Computed values

compound  symmetry  system  functional  remark  result
trigonal Zr₆C₂N  P-31m  -  HSE12s  -  density of states within about 0.2 eV of the Fermi level 0.689 states/eV per atom
NiAs-type niobium(II) sulfide  -  (10-10)-plane biaxial strain: +3%, cell clamped out of plane  LAK  -  density of states within about 0.2 eV of the Fermi level 0.745 states/eV per atom; mean Fermi velocity 5.000 10⁵ m/s; energy relative to the unstrained cell 33.16 meV/atom; mean in-plane stress, positive in tension 10.16 GPa
hexagonal ZrPtGa  P6₃/mmc  uniaxially strained by -0.75% along [11-20]  r2SCAN+SOC  -  density of states within about 0.2 eV of the Fermi level 0.593 states/eV per atom; energy relative to the unstrained cell 0.650 meV/atom; uniaxial stress, positive in tension -1.585 GPa
BaAg2Sn2  I4/mmm  -1.5% biaxial strain in the (100) plane  r²SCAN  -  density of states within about 0.2 eV of the Fermi level 0.356 states/eV per atom; energy relative to the unstrained cell 4.486 meV/atom; mean in-plane stress, positive in tension -1.801 GPa
tetragonal LaCoGe₃  I4mm  -  MS1  -  density of states within about 0.2 eV of the Fermi level 0.360 states/eV per atom
trigonal YScAu₂Ge₂  P3m1  +0.8% biaxial strain parallel to (0001)  r²SCAN  doubtful: the average over energy may be far from the value at the Fermi level itself, and can even change the other way  density of states within about 0.2 eV of the Fermi level 0.287 states/eV per atom
rhombohedral Cu₂AgB  R3m  with the lattice vectors of Pd₂AgB  r2SCAN+SOC  -  density of states within about 0.2 eV of the Fermi level 0.340 states/eV per atom; mean Fermi velocity 7.077 10⁵ m/s
cubic PtCu₃  Pm-3m  -  SCAN+rVV10  -  density of states within about 0.2 eV of the Fermi level 0.487 states/eV per atom; mean Fermi velocity 5.628 10⁵ m/s